DFT results

the hcp Ru(0001) / 3 atomic planes of Ta-terminated rock-salt TaN(111) / CsCl-type NiAl(110) junction, listed from the bottom up, matched at 21:16:11 surface cells, strained by up to 2.9%, each crystal's close-packed rows turned from the last one's by 11° then 11° by LAK + Landauer transport (remark: the same calculation in r2SCAN missed its lab check on sharp joins of pure metals; an idealized interface) => resistance–area product (RA) 1.51 fΩ m², average probability that an electron coming from the lower Ru is reflected 74.5 %, mean reflection probability, electrons incident from upper NiAl 57.3 %, Landauer conductance per unit area 0.4366 ×10¹⁵ S/m²
aqueous-phase scission of the gallium–antimony bond in GaCl2(H2O)-SbH2 (a molecular model for GaSb) by HCl, 3 additional explicit water molecules, 1 M preassociated etchant, direct pathway without an adduct, not the lowest pathway found by ωB97M-V/C-PCM//B3LYP-D4 (remark: this method missed its lab check; the metal has fewer neighbors than in many solids, so may react far more easily than its film; the metal may hold too few waters; ωB97M-V's barriers on metals are below measured ones) => ΔG‡ at 25 °C (maximum rise in G from the reactants or any prior minimum) 84.3 kJ mol⁻¹
reduced-density amorphous InGaZnO4 (ρ = 4.75 g cm⁻³), Ga atom (bonded to 4 O; 2.86 Å from the defect) at interstitial H (charge -1; as a hydroxyl; nearest metals Ga at 2.5 Å, Zn at 2.5 Å, Ga at 2.9 Å, Zn at 2.9 Å and Zn at 3.2 Å) by r²SCAN (remark: such values missed their lab check; a learned potential made the glass; metals trap two of the electrons, and in HSE06 such forms are almost never as stable as charge +1; includes a lasting rearrangement of the glass) => ⁷¹Ga C_Q 17.5 MHz, EFG asymmetry parameter η 0.89
RhAl (CsCl prototype), Σ5 (310)[001] symmetric tilt GB, Cu on Al site, solute coverage of one atom per 0.84 nm² by GGA-PBEsol (remark: not checked against measurements) => effect of solute on work of separation, per solute atom, Rice-Wang (positive = cohesion-enhancing, negative = embrittling), ground-state solute site on either fracture surface 0.54 eV
bare Si(001)-(2×1) surface, biaxial strain +3.0%, reaction P (second layer) + Si (top layer) → P (top layer) + Si (second layer) (direct exchange between the top two layers; the two bonded atoms swap places directly, with no adatom or vacancy to help), in-plane supercell area 2.51 nm² by RPBE//r2SCAN+rVV10 (remark: not checked against measurements; a bare dimer is flat rather than buckled in some state; its electronic state is in doubt; on this stretched face a flat dimer may be lower) => activation energy for the back reaction 1.73 eV
EtCp + O → cyclo[C(CHCH3)CHCHCHCH] + OH (all species adsorbed on Rh(211)) by rev-vdW-DF2 => stretched C-H bond length in the TS geometry (bond breaking) 1.38 angstrom, transition-state H–O distance for the bond being formed 1.36 angstrom, imaginary frequency of the transition state (magnitude, rigid slab) 1617 cm-1, net charge on the adsorbate at the saddle point (Bader partitioning) -0.72 e, ZPE(TS) − ZPE(reactant state) -0.13 eV
Ru substituting for one Si atom at a depth of 3.2 Å in Si-terminated Mo3Si(110) by rev-vdW-DF2 => Ru height above the topmost atoms of the clean surface -3.18 angstrom, Ru displacement from the ideal lattice site 0.05 angstrom, shortest d(Ru–Mo) 2.66 angstrom, Bader effective charge of Ru -0.76 e, maximum host-atom displacement 0.07 angstrom
reaction Ta((CH3)3CN)(N(CH3)2)2(NH2)* → Ta((CH3)3CN)(N(CH3)2)2(NH)* + H* on N-terminated ε-TaN(10-11) by r2SCAN+rVV10//rev-vdW-DF2 (remark: the same calculation in rev-vdW-DF2 missed its lab check) => barrier height from the adsorbed reactant to the transition state 0.93 eV
third intermediate in the aqueous cleavage of the Si-O bond of SiF3-OB(OH)3⁻ (a cluster model of borosilicate glass) by water (helped by H3PO4), 3 further explicit waters, etchant at 1 mol/L, associative path; at this point: adduct by B3LYP-D4/C-PCM => silicon–oxygen separation along the bond to the leaving group 1.863 angstrom
surface-bound Al(CH3)2ClI on aluminum-terminated Al3Ti(110) by rev-vdW-DF2 => minimum adsorbate–surface Cl–Al distance 2.43 angstrom, minimum adsorbate–surface I–Al distance 2.81 angstrom, internal Al-C bond length of the adsorbate 1.96 angstrom, internal Al-Cl bond length of the adsorbate 2.32 angstrom, internal Al-I bond length of the adsorbate 2.73 angstrom
the gas-phase reaction IrO3 → IrO2 + O by r2SCAN-D4//PBE0-D3(BJ) (remark: not checked against measurements) => ΔrH(298 K) 478.9 kJ mol⁻¹
rutile TiO2 with 2 Al_Ti and 1 V_O per 16-f.u. cell, film orientation: (101), in-plane lattice: clamped to SnO2, space group: P1, configuration: lowest in energy found, axes: ideal rutile cell by GGA-PBEsol (remark: the same calculation in r2SCAN+rVV10 missed its lab check; the rutile cell can't hold a distortion that may lower it; for one orientation of the dopants; the cell is polar, so this may be a frozen ferroelectric's response; r2SCAN+rVV10 missed a lab check of how strain shifts anatase's soft mode; undoped rutile TiO2 comes out much too soft) => frequency of the soft mode polarized along a 70 cm-1, soft-mode frequency along the b axis 70 cm-1, wavenumber of the soft transverse optical phonon polarised along c 106 cm-1, fractional soft-mode contribution to ε_ion along a 0.36, fraction of the b-axis ionic permittivity due to the soft mode 0.27, soft-mode dielectric strength normalised to the sum over all polar phonons (E ∥ c) 0.14
the reaction NH* → H* + N* on Co/Si-terminated CoSi(100) by optB88-vdW//rev-vdW-DF2 (remark: not checked against measurements) => reaction energy for separately adsorbed reactants and products 0.68 eV
SrTiO3 in the perovskite structure with 1 Ga and 1 F substituting for Ti and O, respectively, per 4 f.u., lowest-energy configuration found, zero stress, space group Pm, pseudocubic axes with a ≤ b ≤ c by PBEsol on r2SCAN+rVV10 geometries (remark: not checked against measurements) => mean Born effective charge Z*aa of Sr 2.49 e, mean Born effective charge Z*bb of Sr 2.54 e, average c-axis Born charge of strontium 2.63 e, mean Born effective charge Z*aa of Ti 6.69 e, mean Born effective charge Z*bb of Ti 6.50 e, average c-axis Born charge of titanium 5.85 e
Si(100)-(2×1), with one OH and one H on each dimer, and every OH on the same side of the row, band of the O-H stretch of OH bonded to Si (one mode per cell) at the reacting site before the step O-H* + SiMe3(NMe2) → O-SiMe3* + HNMe2, 1.2 nm² cell by rev-vdW-DF2 => harmonic vibrational wavenumber ν̃ 3651 cm-1
an isolated pair of neutral Sr and Y atoms, lowest electronic state found, spin-unrestricted by scalar-relativistic MP2 (remark: less sure, as one determinant describes the pair poorly; unlike r2SCAN's) => Nα − Nβ at R = 2 Å 1, Nα − Nβ at R = 2.4 Å 1, Nα − Nβ at R = 2.8 Å 3